Calculated properties

## gaseous Sb(OH)3, name: trihydroxoantimony
G0W0@ωB97X-D3(BJ)//ωB97X-D3(BJ) results
vertical ionization energy from occupied level 1 (counted from the HOMO, degenerate levels as one): 10.6 eV